DFT results

We ran BEEF-vdW on Zn5S4Se (#82) and found that its reciprocal of the direction-averaged inverse hole effective mass is 0.358 m0. When Ta substituting for Nb (site 3 of 7) in Ti3Nb13 (Amm2) (1 in 26) is calculated with HSE06 hybrid DFT (remark: doubtful: the cells may differ in a second way, such as a distortion that only some of them made, so their differences needn't come from the stated change), the density of states within about 0.4 eV of the Fermi energy is 1.057 states/eV per atom. We ran HSE06 hybrid DFT on Ni_Fe (12-fold site) in Fe5Al8 (#217) (sublattice concentration 1/10) and found that its density of states within about 0.4 eV of the Fermi energy is 0.319 states/eV per atom, its spin polarization around the Fermi energy is -18.34 %, its net μ_spin per cell is 18.33 Bohr magnetons and its largest on-site spin moment is 2.736 Bohr magnetons. We ran DFT (PBEsol) on Co_Ir in MoCr4Ir (#216) (sublattice concentration 1/4) and found that its length of lattice vector a is 6.640 angstrom, its mean dopant–neighbour distance over the 16 closest atoms is 2.768 angstrom and its ΔV_atom/V_atom is -0.735 %. We ran HISS on Br_P in Y6SbP2Se3 (#2) (sublattice concentration 1/6) and found that its density of states within about 0.4 eV of the Fermi energy is 0.286 states/eV per atom. When Nb3Zn (Pm-3n) is calculated with SOGGA, the density of states within about 0.4 eV of the Fermi energy is 1.284 states/eV per atom. We ran HSE06 hybrid DFT on Ba_i[0] in Ba3Ti2PbO9 (#164) (periodic cell with 30 atoms) and found that its computed widest band gap in the vicinity of the Fermi level is 2.744 eV and its computed E_gap (HOMO-LUMO) is 2.744 eV. When Pd_Ni (next to 2 Au and 10 Ni) in Ni8Au (#139) (dopant: Pd, 6.25%) is calculated with r2SCAN meta-GGA, the density of states within about 0.4 eV of the Fermi energy is 1.077 states/eV per atom, the spin polarization around the Fermi energy is -72.98 %, the net μ_spin per cell is 11.6 Bohr magnetons and the largest on-site spin moment is 0.837 Bohr magnetons. We ran HSE06 hybrid DFT on KAuS3 (C2/c) and found that its length of lattice vector a is 6.459 angstrom, its lattice parameter b is 12.43 angstrom, its unit-cell edge length c is 7.520 angstrom, its density is 3.699 g/cm^3, its mean distance to the closest neighbouring atom is 2.351 angstrom and its β (conventional cell) is 98.85 °. We ran r2SCAN meta-GGA on Rh substituting for Ir (site 2 of 2) in Ti6Ir7Al16 (Fm-3m) (1 in 7) and found that its length of lattice vector a is 12.08 angstrom, its mean dopant–neighbour distance over the 8 closest atoms is 2.557 angstrom and its ΔV_atom/V_atom is -0.090 %. We ran DFT-LDA on Ni_Mg in Mg2Sc6O (#225) (sublattice concentration 1/8) and found that its density of states within about 0.4 eV of the Fermi energy is 1.161 states/eV per atom. We ran r2SCAN meta-GGA on Au2In2SnBi (Cm) and found that its density is 10.31 g/cm^3, its mean distance to the closest neighbouring atom is 2.809 angstrom, its mean interatomic distance between bismuth and its 3 nearest neighbouring atoms is 2.957 angstrom and its mean interatomic distance between tin and its 3 nearest neighbouring atoms is 2.859 angstrom. We ran vdW-DF3-opt1 on Rh_Pt[0] in Rh3Pt (#194) (periodic cell with 24 atoms) and found that its density of states within about 0.4 eV of the Fermi energy is 1.799 states/eV per atom. We ran HSE06 hybrid DFT on O substituting for B in Mn2B (I4/mcm) (25% O) and found that its density of states within about 0.4 eV of the Fermi energy is 0.483 states/eV per atom. When the (100) face of Cu2InSi (#11) (7.9 Å thick film) is calculated with DFT (PBEsol), the surface energy is 1.27 J m-2. We ran HSE12s on the (010) face of NbW3Mo6 (#11) (4.4 Å thick film) and found that its computed band gap Eg is 0.00 eV.